Formula  Symmetry  Case  Method  Remark  Result
the reaction MoH2(Cp)* → MoH(Cp)* + H* on Mo(111)  -  -  optB88-vdW//rev-vdW-DF2  this method puts whole depositions too far uphill  ΔEr (each adsorbed species calculated separately) -0.14 eV
gas-phase ion-pair formation e⁻ + Mo(EtCp) → Mo⁺ + EtCp⁻ + e⁻  -  -  PBE0-D3(BJ)//ωB97X-D3(BJ)  not checked against measurements  thermodynamic energy threshold E_thr at 0 K 7.69 eV
gaseous CH2ClCH2Cl  -  name: 1,2-dichloroethane  PBE0-D3(BJ)//ωB97X-D3(BJ)  -  first vertical ionization energy 10.78 eV; adiabatic ionisation energy 10.36 eV
Si dangling bond back-bonded to three Si atoms near the HfO₂/Si(001) interface  -  0.7 Å into the Si from interface 2, the lower (001) face of Si against HfO2, total charge +1, reaction: Si-H → bare Si + H in a nearby bond  DFT-HSE06  one path at one site in one model; the atom ends bonded to another, not bare; the products have a lower arrangement; a carrier stays in the bands, so the reacting atoms have another charge; this method missed its lab check  activation energy of the reverse reaction 0.55 eV; reaction energy ΔEr (EFS − EIS) 1.37 eV
orthorhombic TiSi₂  Fddd  vacancy-mediated W diffusion, on Ti's site, paired with a vacancy of Ti, axes a < b < c  optB86b-vdW on r²SCAN geometries  the same calculation in r2SCAN missed its lab check  Ea for diffusion at constant cv 5.17 eV
gas-phase reaction GeCl3(hfac) → GeCl3 + hfac  -  hfac: hexafluoroacetylacetonato  a collision-limit estimate on ωB97M(2)//PBE0-D3(BJ)  not checked against measurements  log10 of an upper bound on the high-pressure rate constant in s⁻¹ at 200 °C -12.5; log10 of an upper bound on the high-pressure rate constant in s⁻¹ at 300 °C -6.7; log10 of an upper bound on the high-pressure rate constant in s⁻¹ at 400 °C -2.6
hexagonal Ti₅Si₃  P6₃/mcm  interstitial Al atom  PBEsol on r²SCAN geometries  not checked against measurements; it pushes an atom of Si off its site  solution energy of Al relative to bulk Al 0.87 eV
gaseous Ni(OAc)⁺  -  triplet, cation of: (acetato)nickel  ωB97X-D3(BJ)  -  distance from the nickel centre to a ligand oxygen atom 1.907 Å; bond angle ∠(O–Ni–O) 69 °
In,Nb-codoped polar orthorhombic ZrO₂ (Pca2₁) with 6.25% In and 6.25% Nb on the cation sites  -  stress-free, one quasi-random Zr28In2Nb2O64 cell, single domain, axis 1 the long one and 3 along the polarization as counted from fluorite  DFT (LDA)  not checked against measurements  stiffness matrix element C44 84 GPa; stiffness matrix element C55 88 GPa; stiffness matrix element C66 125 GPa
transition state for SiCl₃(CH₂CH₂CH₃) + Si(NH₂)(OSiH₃)₃ → SiCl₂(NH₂)(CH₂CH₂CH₃) + SiCl(OSiH₃)₃ in the gas phase  -  singlet path, step 2 of 2; second reactant: a molecular model of an amino group on oxide; surface modeled: silicon oxynitride  ωB97X-D3(BJ)  -  absolute value of the imaginary frequency 107 cm^-1; Hirshfeld group charge Q of the atoms originating from the first reactant -0.01 e
t-Hf₀.₅Zr₀.₅O₂:Co (P42/nmc) with 3.12% Co on the cation sublattice and 1.56% charge-compensating V_O on the O sublattice  -  stress-free, one quasi-random Zr16Hf15CoO63 cell  HSE06 on r²SCAN+rVV10 geometries  the same calculation in r2SCAN+rVV10 missed its lab check  energy referenced to the polar Pca21 structure 38.3 meV per formula unit
amorphous In-Ga-Zn oxide (In:Ga:Zn = 5:1:6)  -  O atom (bonded to 1 In and 3 Zn; 3.02 Å from the defect) at an O vacancy holding one H (charge -1; as H on metal; the missing O was bonded to 4 In; nearest metals In at 1.7 Å, In at 2.2 Å, In at 2.3 Å, In at 2.6 Å and In at 3.7 Å)  DFT-r2SCAN  not checked against measurements; a learned potential made the glass; it may ionize in a larger cell; metals trap two of the electrons, and in HSE06 such forms are almost never as stable as charge +1; without the cell's charged background, about 0.2 eV higher per unit of positive charge; with the core hole its sign may differ  O 1s BE shift (initial state only) vs. mean O BE of the defect-free film 0.28 eV; O 1s BE shift (initial state only, same atom, defective minus pristine) -0.14 eV
isolated slab with 8 metal-atom layers built from bulk ferroelectric Pca21 ZrO₂ in the (110) orientation  -  polar axis c, with 3 H2O taken up on each face per 37 Å² cell  r²SCAN+rVV10  not checked against measurements  percentage change from bulk in the separation of cation layers 1 and 2 (labelled from the surface inwards, mean of upper and lower faces) 2.1 %; percentage change from bulk in the separation of cation layers 2 and 3 (labelled from the surface inwards, mean of upper and lower faces) -1.3 %; percentage change from bulk in the separation of cation layers 3 and 4 (labelled from the surface inwards, mean of upper and lower faces) 1.6 %; percentage change from bulk in the separation of cation layers 4 and 5 (labelled from the surface inwards, mean of upper and lower faces) -0.8 %
gas-phase reaction BH3 → BH + H2  -  -  optB88-vdW//PBE0-D3(BJ)  not checked against measurements  heat of reaction, ΔH, at 298 K 352.3 kJ mol⁻¹
baddeleyite-type HfO₂  -  interstitial Ru atom  DFT-r2SCAN  -  QTAIM charge of the Ru atom with the defect in the +5 charge state 1.86 e; QTAIM charge of the Ru atom with the defect in the +4 charge state 1.70 e; QTAIM charge of the Ru atom with the defect in the +3 charge state 1.37 e; QTAIM charge of the Ru atom with the defect in the +2 charge state 1.01 e; QTAIM charge of the Ru atom with the defect in the +1 charge state 0.63 e; QTAIM charge of the Ru atom with the defect in the 0 charge state 0.24 e
Ru(0001)-supported Nb6 cluster  -  lowest form found, unreacted with the surface  r²SCAN+rVV10  this method missed its lab check; a larger cell may hold a lower, longer shape  energy released per atom when isolated adatoms aggregate into the cluster (positive if exothermic) -0.20 eV; detachment energy of one atom to an isolated adatom -0.30 eV; E_form per atom (vs. bulk metal) 0.09 eV; cluster binding energy per atom with respect to atoms in vacuum (> 0 if bound) 6.67 eV; fragmentation energy into adsorbed clusters of 4 and 2 atoms -0.33 eV; fragmentation energy into adsorbed clusters of 3 and 3 atoms -0.58 eV